First-principles data

PET-OMAD-S (machine-learned potential) gives ScAgO2 (P63/mmc) (+1% biaxial strain in the (0001) plane) a directionally averaged lattice thermal conductivity κL at room temperature of 15.75 W/m·K, a phonon thermal conductivity κph in the plane normal to c at room temperature of 13.35 W/m·K, a c-axis component of the lattice thermal conductivity tensor at room temperature of 20.55 W/m·K and an average κL at room temperature (isotopically pure) of 15.80 W/m·K.
PBEsol predicts that Al2GeO5 (#63) has a B0 of 203 GPa.
HSE06 gives LiBiCl6 (P312) a stiffness matrix element C33 of 30.90 GPa, a stiffness matrix element C44 of 0.92 GPa, a ν_VRH of 0.371, a longitudinal wave velocity of the polycrystalline aggregate of 2.275 km s⁻¹, a speed of sound (shear waves, polycrystal) of 1.031 km s⁻¹ and a Debye characteristic temperature from elastic data of 116.4 K.
PBEsol gives Mg4SiGeO8 (#82) an enthalpy of formation of -2.58 eV/atom.
rVV10 predicts that ordered WS0.5Se1.5 (#2) (remark: without LO-TO splitting) has a highest-frequency Γ mode without LO–TO splitting of 394 cm^-1.
r2SCAN gives CsZnI3 (#36) (P = 1.5 GPa) (remark: without LO-TO splitting) a highest-frequency Γ mode without LO–TO splitting of 202 cm^-1.
HSE03 predicts that Pb3SnS4 (#12) (biaxially strained by +1.5% in the (001) plane, cell otherwise fixed) has a calculated Eg^dir of 0.523 eV.
HSE06 gives ordered In0.8Al0.2N (#160) a calculated VBM–CBM gap of 0.98 eV.
PBEsol gives K2NaLiSSe (#25) (biaxially strained by +1% in the (100) plane, cell otherwise fixed) a softest optical mode frequency at q = 0 (negative if unstable) of 75.01 cm^-1, a mean electronic dielectric constant ε∞ of 3.827 and a n_avg (long-wavelength limit, mean over directions) of 1.956.
PBEsol predicts that MgZn5S2Se4 (#8) has a conduction-band effective mass of 0.13 m₀.
HSE06 predicts that CaAuGaAl2 (#107) has a softest optical mode frequency at q = 0 (negative if unstable) of 99.35 cm^-1.
HSE06+D3(BJ) predicts that LaThSe4Cl4 (C2) has a calculated VBM–CBM gap of 0.00 eV.
PET-MAD-S 1.6 (machine-learned potential) predicts that L12 PtAu3 has a softest optical mode frequency at q = 0 (negative if unstable) of 88.05 cm^-1.
HSE06 gives PtPdIn (#12) ([010], [001] shear strain component = +3.6%) a calculated VBM–CBM gap of 0.00 eV.
PET-MAD-S 1.6 (machine-learned potential) gives MgZn3Hg2S5Se (#8) (remark: without LO-TO splitting) a highest-frequency Γ mode without LO–TO splitting of 348 cm^-1.
r2SCAN predicts that Sc2AlN3 (#12) ([010], [100] shear strain component = +1.5%) (remark: without LO-TO splitting) has a highest-frequency Γ mode without LO–TO splitting of 765 cm^-1.
r2SCAN gives PbLaO2F (P21/m) a V/N of 19.8 Å3/atom.
HISS gives CaInAlCl6 (P312) a B0 of 18 GPa.
LDA predicts that CdSiBi2 (#122) (uniaxial strain ∥ [100]: -1%) has a softest optical mode frequency at q = 0 (negative if unstable) of 17.89 cm^-1.
PBEsol gives LaPbO2Br (#107) a B0 of 35 GPa.
r2SCAN predicts that double perovskite MgLa2GeO6 (uniaxial [11-20] strain of +3%, laterally clamped) has a static dielectric constant κ of 28.0.
r2SCAN gives ZnTiO3 (P-1) (+1% biaxial strain in the (001) plane) an energy relative to the unstrained structure of 1.122 meV/atom and an average in-plane stress (σxx + σyy)/2 (tensile > 0) of 1.264 GPa.
PBEsol predicts that ordered BaSe0.25Te0.75 (#65) has a speed of sound (shear waves, polycrystal) of 1.899 km s⁻¹ and a Debye characteristic temperature from elastic data of 183.7 K.
r2SCAN gives TaTiSi4 (#8) a density of 5.983 g/cm³, a mean NN distance of 2.561 Å, a lattice constant a of 9.440 Å, a lattice constant b of 2.753 Å, a cell parameter along the c axis of 8.170 Å and a β (conventional cell) of 116.9 °.
rVV10 predicts that TlSnGaF6 (P3) has a B0 of 22 GPa.
HSE06 predicts that Pb3SrNb2O9 (#164) (fixed Ba3SrNb2O9 cell) has a softest optical mode frequency at q = 0 (negative if unstable) of -139.6 cm^-1.
r2SCAN predicts that CdZn4Se4Te (#44) (P = 1 GPa) (remark: without LO-TO splitting) has a highest-frequency Γ mode without LO–TO splitting of 232 cm^-1.
HSE06 gives 2H-SiC (#186) a calculated VBM–CBM gap of 3.24 eV. Experimentally, it has a band gap of 3.3 eV (2H, indirect).
HSE06 predicts that PtTe2 (P-3m1) (+2.25% shear strain between [1-100] and [11-20]) has a softest optical mode frequency at q = 0 (negative if unstable) of 112.5 cm^-1.
PET-MAD-S 1.6 (machine-learned potential) predicts that ScIrRh6 (Fm-3m) has a longitudinal wave velocity of the polycrystalline aggregate of 5.738 km s⁻¹, a speed of sound (shear waves, polycrystal) of 3.240 km s⁻¹ and a Debye characteristic temperature from elastic data of 443.6 K.
PBEsol predicts that Ca2AgIn (#225) has a Debye characteristic temperature from elastic data of 222.8 K.
HSE06 gives Ru2GeAl (#123) a DOS within ~0.2 eV of EF of 0.194 states/eV per atom, a ⟨vF⟩ of 10.10 10⁵ m/s, a Hill-averaged shear modulus GH of 116.8 GPa, a VRH-averaged elastic modulus E of 301.8 GPa, a stiffness matrix element C11 of 459.1 GPa and a stiffness matrix element C12 of 140.4 GPa.